DFT results

- HBr adsorbed on the Mo (321) facet: optB88-vdW//rev-vdW-DF2 (remark: the same calculation in rev-vdW-DF2 missed its lab check on binding energies) free energy of adsorption with harmonic vibrational contributions at 200 °C and 10 Pa 0.46 eV, free energy of adsorption with harmonic vibrational contributions at 300 °C and 10 Pa 0.67 eV, free energy of adsorption with harmonic vibrational contributions at 400 °C and 10 Pa 0.88 eV